Q: What does DFT-r2SCAN give for orthorhombic Sc5Ir6Zn (Immm, orthorhombic)?
A: The shear modulus G is 82.7 GPa, the E-modulus is 216 GPa, the Poisson's ratio is 0.30, the mass density is 12.5 g/cm³, the K is 184 GPa and the A_U is 0.09.

Q: What does DFT-r2SCAN give for LaRuAl4 (Pmma)?
A: The shear modulus G is 57.2 GPa, the E-modulus is 141 GPa, the Poisson's ratio is 0.24, the mass density is 5.00 g/cm³, the K is 87.7 GPa and the A_U is 0.37.

Q: What does DFT-r2SCAN give for double perovskite Gd2MgIrO6?
A: The shear modulus G is 71.8 GPa, the E-modulus is 190 GPa, the Poisson's ratio is 0.32, the mass density is 8.90 g/cm³, the K is 179 GPa and the A_U is 0.52.

Q: What does r2SCAN+rVV10 give for rhombohedral NaTbSe2 (R-3m, rhombohedral)?
A: The shear modulus G is 29.8 GPa, the E-modulus is 73.1 GPa, the Poisson's ratio is 0.23, the mass density is 5.59 g/cm³, the K is 43.4 GPa and the A_U is 0.43.

Task: estimate the DFT-r2SCAN result for tetragonal CoPt6Zn (P4/mmm, tetragonal).
Answer: shear modulus G 82.3 GPa, E-modulus 222 GPa, Poisson's ratio 0.35, mass density 18.4 g/cm³, K 241 GPa and A_U 0.32

Task: estimate the r2SCAN+rVV10 result for C24H40O2 (P-1).
Answer: shear modulus G 6.3 GPa, E-modulus 16.0 GPa, Poisson's ratio 0.28, mass density 1.19 g/cm³, K 11.7 GPa and A_U 1.6

Q: What does r2SCAN+rVV10 give for monoclinic C6H14AgClN2O4 (P2_1/m, monoclinic)?
A: The shear modulus G is 6.9 GPa, the E-modulus is 18.3 GPa, the Poisson's ratio is 0.32, the mass density is 2.22 g/cm³, the K is 16.0 GPa and the A_U is 1.2.

Q: What does r2SCAN+U give for Mg3Cr2O8 (C2221)?
A: The shear modulus G is 67.0 GPa, the E-modulus is 170 GPa, the Poisson's ratio is 0.27, the mass density is 3.58 g/cm³, the K is 120 GPa and the A_U is 0.06.